Calculated properties

TiCo3Al2 (P4/mmm) / MACE-MPA-0 (machine-learned potential) / K<sub>0</sub>: 173 GPa
In<sub>2</sub>Ga<sub>2</sub>Se<sub>3</sub>Te, neutral vacancy on the Se sublattice (site 3 of 3) in a sheet, 32-atom cell / r2SCAN (remark: doubtful) / E<sub>vac</sub> − E<sub>VBM</sub>: 5.71 eV
anti-ThCr2Si2-type La<sub>2</sub>BiO<sub>2</sub> / LDA / density of states within about 0.4 eV of the Fermi energy: 0.159 states/eV per atom
Si<sub>2</sub>Se, neutral antisite Se on the Si sublattice (next to 2 Se and 2 Si) in a sheet, 24-atom cell / BLYP (remark: doubtful) / E<sub>vac</sub> − E<sub>VBM</sub>: 4.54 eV